Q: What does TASK give for H_i point defect near the interface of a-Al2O3 on a-In3GaZn2O8 (distance to interface 1 = 0.5 Å, in a-In3GaZn2O8, CN(O) = 1 at q = +1, CN(In) = 1 and CN(Zn) = 1 at q = -1) (remark: one site in one model; a metastable level in HSE06; the glass itself may hold the carrier; the same calculation in HSE06 missed its lab check)?
A: The transition level above valence band of amorphous In3GaZn2O8 (0/-1) is 0.55 eV.

Q: What does PBEsol + defect scattering theory give for a vanadium-for-Si substitution in cubic CoSi2 (space group Fm-3m, cubic) (remark: not checked against measurements)?
A: The residual resistivity in the dilute limit is 10.1 μΩ cm per at.%.

Task: estimate the rev-vdW-DF2 result for an adlayer of NO on Si/Ti-terminated C54-TiSi2(131) (axes a < b < c) (1.11 nm² cell).
Answer: work function (0.9 per nm²) 4.75 eV, mean Bader charge per adsorbate (0.9 per nm²) -1.70 e, work function (3.6 per nm²) 5.72 eV, mean Bader charge per adsorbate (3.6 per nm²) -1.72 e, work function (5.4 per nm²) 6.00 eV and mean Bader charge per adsorbate (5.4 per nm²) -1.83 e

Task: estimate the HSE06 (partly with r2SCAN force constants) + T-matrix and Boltzmann transport result for the point defect C_Sb in GaSb (defects of charge -1, ignoring scattering from mobile carriers) (remark: the same calculation in r2SCAN missed its lab check on dopants that give free carriers; the defect's scattering is probably a little low).
Answer: lattice thermal conductivity at 300 K (1e17 defects/cm³) 40.8 W/(m K), lattice thermal conductivity at 300 K (1e18 defects/cm³) 40.4 W/(m K), lattice thermal conductivity at 300 K (1e19 defects/cm³) 37.4 W/(m K), lattice thermal conductivity at 300 K (1e20 defects/cm³) 24.6 W/(m K) and lattice thermal conductivity at 300 K (1e21 defects/cm³) 9.75 W/(m K)

Q: What does r2SCAN+rVV10 give for Fe on W's site in free-standing monolayer 2H-WS2 (remark: such values missed their lab check)?
A: The transition level above valence band (-1/-2) is 2.35 eV, the transition level below conduction band (-1/-2) is -0.38 eV and the transition level relative to the vacuum level (-1/-2) is -3.60 eV.

Task: estimate the DFT-PBEsol result for hexagonal VB2 (remark: not checked against measurements).
Answer: Fermi surface area summed over both spins 43.2 Å⁻², mean Fermi velocity 5.53 ×10⁵ m/s and density of states at the Fermi level 0.406 states/(eV atom)

Q: What does transition-state theory on r2SCAN+rVV10 with PBEsol's prefactor give for Cu/Cu(111), single adatom at an A-type step with alternating Cu and Ru edge atoms (remark: this method missed its lab check on barriers; the added element's arrangement is assumed)?
A: The rate per path of hopping along the step's foot (25 °C) is 3.4e+06 s⁻¹, the rate per path of hopping along the step's foot (100 °C) is 5.7e+07 s⁻¹, the rate per path of hopping along the step's foot (250 °C) is 1.4e+09 s⁻¹ and the rate per path of hopping along the step's foot (400 °C) is 8.4e+09 s⁻¹.

Task: estimate the rev-vdW-DF2//r2SCAN+rVV10 result for the reaction [C2H3O2]* + Hf(OiPr)4 → OiPr* + [C2H3O2]Hf(OiPr)3 (Hf(OiPr)4 = tetraisopropoxohafnium) at a full inhibitor layer of acetic acid (bound by AcOH + OH* → C2H3O2* + H2O; 3.4 per nm²), less one molecule per cell, on amorphous SiO2 with 4.1×10¹⁴ OH/cm² (A = 1.45 nm² per cell) (remark: not checked against measurements; one patch of a glass that a learned potential made; the slab has a lower form).
Answer: reaction energy (from the separated reactants to the adsorbed products) -1.45 eV and reaction energy (from the separated reactants to the separated products) -0.31 eV

Task: estimate the HSE06 on r2SCAN+rVV10 geometries result for wurtzite AlN with Gd on 33.3% of the cation sites ((0001) film at +1% biaxial strain, one quasi-random Al32Gd16N48 cell, uniform polarization reversal through the layered hexagonal structure) (remark: not checked against measurements).
Answer: switching barrier 321.7 meV per formula unit

Q: What does r2SCAN+rVV10 give for the reaction Si-Si + HF → Si-F + H-Si of one molecule with one Si-Si bond in hydrogenated amorphous silicon (a-Si:H) containing 10% hydrogen (H12Si108 supercell) (at one 2.49 Å bond picked for a low transition state, with the attacked Si bonded to 4 Si, and the leaving Si to 4 Si at angles of 82°, 111° and 132° to the bond, before the molecule comes) (remark: a learned potential made the glass)?
A: The Bader charge of the attacked Si is -0.03 e and the Bader charge of the leaving Si is -0.03 e.

Q: What does a collision-limit estimate on r2SCAN-D4//PBE0-D3(BJ) give for the gas-phase reaction GeH3(OtBu) → GeH2(OtBu) + H (remark: not checked against measurements)?
A: The log10 of an upper bound on the high-pressure rate constant in s⁻¹ (200 °C) is -19.7, the log10 of an upper bound on the high-pressure rate constant in s⁻¹ (300 °C) is -13.3 and the log10 of an upper bound on the high-pressure rate constant in s⁻¹ (400 °C) is -8.8.

Q: What does ωB97M-V//ωB97X-D3(BJ) give for the gas-phase dissociative electron attachment e⁻ + SiH3(SMe) → SiH3 + SMe⁻ (remark: not checked against measurements)?
A: The thermochemical threshold energy at 0 K is 1.81 eV.

Task: estimate the ωB97M-V//ωB97X-D3(BJ) result for the reactant complex of the gas-phase oxidative addition MoI4 + SiH4 → MoH(SiH3)I4 (triplet) (remark: not checked against measurements).
Answer: enthalpy at 298 K relative to the separated reactants -4.9 kJ/mol

Task: estimate the rev-vdW-DF2 result for Si in place of one Al atom 4.9 Å below the Al/Sc-terminated Al3Sc(111) surface.
Answer: height of Si above the clean surface's top atoms -4.95 Å, displacement of Si from the lattice site 0.03 Å, distance from Si to the nearest Sc 2.79 Å, distance from Si to the nearest Al 2.90 Å, Bader charge of Si -1.39 e and largest displacement of a host atom 0.11 Å

Task: estimate the rev-vdW-DF2 result for substrate-free 1L 2H-MoTe2 with one Co adatom (remark: the same atoms are lower as another defect; not checked against measurements).
Answer: binding energy of the free neutral atom to the sheet (positive if bound) 2.37 eV

Q: What does scalar-relativistic ωB97M-V give for the S–Zr pair (neutral atoms, isolated) (for the lowest-energy unrestricted determinant found) (remark: unlike r2SCAN's)?
A: The net number of unpaired spins (1.8 Å apart) is 0.00 and the net number of unpaired spins (2 Å apart) is 0.00.